cubic VMoMn4 (F-43m), neutral vanadium on the Mo site, 24 atoms/cell; DFT (r2SCAN); density of states within about 0.4 eV of the Fermi level 1.354 states/eV per atom
inverse spinel NiCo2O4 (Imma); optPBE-vdW (remark: doubtful); density of states within about 0.4 eV of the Fermi level 0.495 states/eV per atom; spin polarisation near the Fermi level -62.76 %; largest spin moment on one atom 2.363 μB
C15 NbCo2 (Fd-3m), V substituting for Co, 1 in 16; DFT (PBEsol) (remark: doubtful: the average over energy may be far from the value at the Fermi level itself, and can even change the other way); density of states within about 0.4 eV of the Fermi level 1.437 states/eV per atom
rhombohedral CoNi2Al4 (R-3m), Au replacing Ni (Au_Ni), 1 of 8 replaced; DFT (PBEsol); density of states within about 0.4 eV of the Fermi level 0.308 states/eV per atom
hexagonal CaCuAs (P-6m2), neutral As vacancy defect (Vac_As), 24 atoms/cell; DFT-LDA; density of states within about 0.4 eV of the Fermi level 0.299 states/eV per atom
monoclinic SrNiGe2 (P2/m); AM05; density of states within about 0.4 eV of the Fermi level 0.512 states/eV per atom
tetragonal Sr3HfNb2O9 (P4/mmm), neutral O vacancy defect (Vac_O) (site 2 of 4), 30 atoms/cell; DFT (r2SCAN); density of states within about 0.4 eV of the Fermi level 0.195 states/eV per atom
cubic NiHg4 (Im-3m), neutral Hg on the Ni site (Hg_Ni), 25 atoms/cell; r2SCAN+SOC; density of states within about 0.4 eV of the Fermi level 0.288 states/eV per atom